HISS run on Cu5Al4 (110) surface (I4/mmm), 16.7 Å film finished: calculated energy gap = 0.00 eV